First-principles data

hydroxylated α-Al2O3(1-102), with 4.1 terminal OH and 4.1 bridging OH per nm², surface Al atom (bonded to 5 O, and to O of the adsorbate; 1.7 Å below the adsorbate-free surface's top heavy atom) beside intact adsorbed acetic acid, coverage 0.82 per nm²
functional: PBEsol ΔSCF on r2SCAN+rVV10 geometries
remark: its calibration, in a metal, may not carry over; a bond of the surface opens
core-level Al 2p3/2 binding energy (from the vacuum level of the adsorbate-free surface, calibrated to one measured line): 78.65 eV